Simulation summary

When Mn substituting for Al at the Σ5 (310)[001] symmetric tilt grain boundary in L1_2-Al3Sc (one solute atom per 1.06 nm²) is calculated with RPBE (remark: not checked against measurements), the ΔE_seg for the lowest-energy segregation site, bulk Al3Sc substitutional reference (negative = attractive) is -1.10 eV.